First-principles data

According to v2-sregTM, LaIrAs (I41md) (-1.5% uniaxial strain along [100]) has a theoretical bandgap of 0.00 eV. In the lab, unstrained LaIrAs (I41md) shows a band gap of 0 eV (a metal, no gap).

At the HISS level, Fe₅Al₃ (Cmmm) ([001] axis strained uniaxially by -0.75%) shows a theoretical bandgap of 0.00 eV.

According to GW (G₀W₀@PBE), body-centered cubic germanium (Im-3m) has a theoretical bandgap of 0.00 eV.

According to r²SCANh, Ac₂SiI₂ (P-3m1) (+1% equibiaxial strain in (0001)) has a theoretical bandgap of 0.98 eV.

According to HSE06, Pd₄In₃Sn₃ (P2/c) has a theoretical bandgap of 0.00 eV.

According to MVS, Co7PtNi2 (P3m1) has a theoretical bandgap of 0.00 eV.

According to HSE06, PtAu (R-3m) has a theoretical bandgap of 0.00 eV. Experiment gives Au0.5Pt0.5 (alloy) a band gap of 0 eV (metallic, no gap).

According to r²SCAN+D3(BJ), C6H12N4O8Ge (P-1) has a theoretical bandgap of 3.71 eV.

At the r2SCAN level, In₇NAs₆ (R3m) (+0.8% equibiaxial strain in (0001)) shows a theoretical bandgap of 0.00 eV.

According to TASK, Hf₃Si₃N₈ (C2) has a theoretical bandgap of 2.83 eV.

At the DSH level, rhombohedral BiAlO3 (R3c) (-1.2% uniaxial strain along [11-20]) shows a theoretical bandgap of 4.84 eV.

According to PBEsol+DMFT, CrAg3Te4 (Ima2) has a theoretical bandgap of 0.00 eV.

According to HSE06, Ti₄CrMoCo₂ (P4/mmm) has a theoretical bandgap of 0.00 eV.

According to B1WC, Mg₂Hg₂SSe₃ (R3m) has a theoretical bandgap of 0.90 eV.

At the PBE0 level, CaSbO₃ (R-3) (+3% [11-20]/[0001] shear strain) shows a theoretical bandgap of 3.21 eV.

At the r²SCANh level, LuScTa2O8 (P2) (+1.5% biaxial strain in the (100) plane) shows a theoretical bandgap of 5.47 eV.

According to PBEsol, TaWCoAl6 (P2) has a theoretical bandgap of 0.00 eV.

At the HSE06 level, La2FeIr4Sn3 (P-4m2) (on the lattice of La2FeIr4Ge3) shows a theoretical bandgap of 0.00 eV.

According to LAK, NbVReMoB₄ (Amm2) (+1% equibiaxial strain in (100)) has a theoretical bandgap of 0.00 eV.

According to GW (G₀W₀@r²SCAN), C2H12F6N6Ti (C2/m) (-1.2% biaxial strain in the (001) plane) has a theoretical bandgap of 6.99 eV.

According to HSEsol, cadmium aluminum oxide (P2₁/m) has a theoretical bandgap of 4.18 eV.

According to LDA, C7H6ClN3O4S2 (P1) (+1% biaxial strain in the (001) plane) has a theoretical bandgap of 3.42 eV.

According to PBEsol, copper(I) gallium oxide (C2) (remark: doubtful: a label or description may not fit the structure that was computed) has a theoretical bandgap of 0.00 eV. When CuGaO2 (delafossite) is measured, the optical gap is 3.6 eV (direct absorption edge).

According to HSEsol, cassiterite (tin(IV) oxide) (-2.25% (100) biaxial strain, out-of-plane dimension fixed) has a theoretical bandgap of 3.39 eV. As measured, unstrained SnO2 (P42/mnm) has a band gap of 3.6 eV (bulk).